Calculated properties

DFT (PBEsol) predicts that monoclinic TaNb3O10 (Pm) has an electron effective mass of 1.12 m_e.
RPBE predicts that In2AlGaO6 (R3) has an electron effective mass of 0.24 m_e.
r2SCAN+D3(BJ)-ATM predicts that InGaSe2 (Pm) has an electron effective mass of 0.12 m_e.
DFT-LDA gives AlSiGeTaO8 (I-4m2) an electron effective mass of 0.92 m_e.
PBE+D3(BJ) gives a 2D sheet of β-gallium monoselenide (3 layers) an electron effective mass of 0.13 m_e.
PBE+D3(BJ) gives orthorhombic Li4TeSeO8 (Amm2) an electron effective mass of 0.71 m_e.
r2SCAN+D3(BJ) gives a sheet of MoSSe (Cm) (1 layer) an electron effective mass of 0.50 m_e.
r2SCAN+D3(BJ) gives a 2D sheet of hexagonal bismuth tellurium chloride (BiTeCl) (P63mc) (1 layer) an electron effective mass of 0.16 m_e.